Pb₄In₃MgNa₈ (P6̄m2, hexagonal) was studied in PET-OMAD-S (machine-learned potential) (remark: doubtful: the cell and its end members may not have kept one structure), where its energy of mixing from Na2MgPb and Na2InPb in the P63/mmc structure equals 0.782 meV/atom.

Within DFT (PBE), Pb₄InMg₃Na₈ (P6̄m2, hexagonal) (remark: doubtful: the cell and its end members may not have kept one structure) is found to have an energy of mixing from Na2MgPb and Na2InPb in the P63/mmc structure of 2.150 meV/atom.